According to HSE06, Mg₁₂S₁₀TeSe [C2] has a formation energy referenced to the C222 phases of Mg₆S₅Se and Mg₆S₅Te of 1.018 meV atom⁻¹.